Within r²SCAN+rVV10, a 6-layer stack of H-MoTe2 in AbA BcB AbA BcB AbA BcB stacking (sites lettered from the bottom, anions in capitals) is found to have a spacing between the facing atomic planes of layers 1 and 2 (from the bottom) of 3.567 Å, a spacing between the facing atomic planes of layers 2 and 3 (from the bottom) of 3.560 Å, a spacing between the facing atomic planes of layers 3 and 4 (from the bottom) of 3.558 Å, a spacing between the facing atomic planes of layers 4 and 5 (from the bottom) of 3.559 Å and a spacing between the facing atomic planes of layers 5 and 6 (from the bottom) of 3.569 Å.
Within r²SCAN+rVV10, a stack of 5 MoS2 monolayers arranged as AbA BaB AcA CbC BcB (sites lettered from the bottom, anions in capitals) is found to have a spacing between the facing atomic planes of layers 1 and 2 (from the bottom) of 3.118 Å, a spacing between the facing atomic planes of layers 2 and 3 (from the bottom) of 3.090 Å, a spacing between the facing atomic planes of layers 3 and 4 (from the bottom) of 3.090 Å and a spacing between the facing atomic planes of layers 4 and 5 (from the bottom) of 3.116 Å.
a 5-layer stack of WS2 in AbA CaC BcB CaC AbA stacking (sites lettered from the bottom, anions in capitals) was studied in r²SCAN+rVV10, where its spacing between the facing atomic planes of layers 1 and 2 (from the bottom) equals 3.130 Å, its spacing between the facing atomic planes of layers 2 and 3 (from the bottom) equals 3.121 Å, its spacing between the facing atomic planes of layers 3 and 4 (from the bottom) equals 3.121 Å and its spacing between the facing atomic planes of layers 4 and 5 (from the bottom) equals 3.130 Å.
Within DFT-LDA, a stack of MoS2, WS2 and WS2 (bottom to top) in AbA BcB CaC stacking (sites lettered from the bottom, anions in capitals, strained to a common lattice) (remark: not checked against measurements) is found to have a spacing between the facing atomic planes of layers 1 and 2 (from the bottom) of 2.918 Å and a spacing between the facing atomic planes of layers 2 and 3 (from the bottom) of 2.939 Å.
a 4-layer stack of InSe in AbbA BccB CaaC AbbA stacking (sites lettered from the bottom, anions in capitals) was studied in r²SCAN+rVV10, where its spacing between the facing atomic planes of layers 1 and 2 (from the bottom) equals 3.123 Å, its spacing between the facing atomic planes of layers 2 and 3 (from the bottom) equals 3.116 Å and its spacing between the facing atomic planes of layers 3 and 4 (from the bottom) equals 3.123 Å.
a vertical heterostructure of bottom MoSe2 (AbA), middle WSe2 (BaB) and top WSe2 (AcA) monolayers (sites lettered from the bottom, anions in capitals, strained to a common lattice) was studied in optB86b-vdW (remark: not checked against measurements), where its spacing between the facing atomic planes of layers 1 and 2 (from the bottom) equals 3.179 Å and its spacing between the facing atomic planes of layers 2 and 3 (from the bottom) equals 3.199 Å.
Within rev-vdW-DF2, a 5-layer stack of BN in Ab Ba Cb Ba Ab stacking (sites lettered from the bottom, anions in capitals) (remark: not checked against measurements) is found to have a spacing between the facing atomic planes of layers 1 and 2 (from the bottom) of 3.289 Å, a spacing between the facing atomic planes of layers 2 and 3 (from the bottom) of 3.259 Å, a spacing between the facing atomic planes of layers 3 and 4 (from the bottom) of 3.259 Å and a spacing between the facing atomic planes of layers 4 and 5 (from the bottom) of 3.289 Å.
AbA BcB CaC AbA BcB CaC AbA BcB-stacked 8-layer MoSe2 (sites lettered from the bottom, anions in capitals) was studied in DFT-LDA (remark: not checked against measurements), where its spacing between the facing atomic planes of layers 1 and 2 (from the bottom) equals 3.041 Å, its spacing between the facing atomic planes of layers 2 and 3 (from the bottom) equals 3.046 Å, its spacing between the facing atomic planes of layers 3 and 4 (from the bottom) equals 3.046 Å, its spacing between the facing atomic planes of layers 4 and 5 (from the bottom) equals 3.046 Å, its spacing between the facing atomic planes of layers 5 and 6 (from the bottom) equals 3.046 Å and its spacing between the facing atomic planes of layers 6 and 7 (from the bottom) equals 3.046 Å.
a stack of α-In2Se3-type Ga2Se3 (fourfold side down), α-In2Se3-type Ga2Se3 (fourfold side up) and α-In2Se3-type Ga2Se3 (fourfold side up) (bottom to top) in AbBcA BaCcB CbAaC stacking (sites lettered from the bottom, anions in capitals) was studied in optB86b-vdW (remark: not checked against measurements; rough, as the gap is nearly or fully closed), where its spacing between the facing atomic planes of layers 1 and 2 (from the bottom) equals 3.091 Å and its spacing between the facing atomic planes of layers 2 and 3 (from the bottom) equals 3.204 Å.
Within DFT-LDA, a stack of 5 WSe2 monolayers arranged as AbA BaB AcA CbC BcB (sites lettered from the bottom, anions in capitals) (remark: not checked against measurements) is found to have a spacing between the facing atomic planes of layers 1 and 2 (from the bottom) of 3.067 Å, a spacing between the facing atomic planes of layers 2 and 3 (from the bottom) of 3.090 Å, a spacing between the facing atomic planes of layers 3 and 4 (from the bottom) of 3.088 Å and a spacing between the facing atomic planes of layers 4 and 5 (from the bottom) of 3.065 Å.
a 3-layer stack of GaSe in AbbA BccB CbbC stacking (sites lettered from the bottom, anions in capitals) was studied in rev-vdW-DF2 (remark: not checked against measurements), where its spacing between the facing atomic planes of layers 1 and 2 (from the bottom) equals 3.210 Å and its spacing between the facing atomic planes of layers 2 and 3 (from the bottom) equals 3.251 Å.
Within DFT-LDA, a 3-layer stack of α-In2Se3 (fourfold side down) in AbBcA CbBaC AbBcA stacking (sites lettered from the bottom, anions in capitals) (remark: not checked against measurements; rough, as the gap is nearly or fully closed) is found to have a spacing between the facing atomic planes of layers 1 and 2 (from the bottom) of 2.826 Å and a spacing between the facing atomic planes of layers 2 and 3 (from the bottom) of 2.821 Å.
Within DFT-LDA, a 3-layer stack of WSi2N4 in AbBcBbA CaAbAaC AcCbCcA stacking (sites lettered from the bottom, anions in capitals) (remark: not checked against measurements) is found to have a spacing between the facing atomic planes of layers 1 and 2 (from the bottom) of 3.001 Å and a spacing between the facing atomic planes of layers 2 and 3 (from the bottom) of 2.851 Å.
the AbbA BccB CaaC polytype of 3-layer GaS (sites lettered from the bottom, anions in capitals) was studied in r²SCAN+rVV10, where its spacing between the facing atomic planes of layers 1 and 2 (from the bottom) equals 3.190 Å and its spacing between the facing atomic planes of layers 2 and 3 (from the bottom) equals 3.190 Å.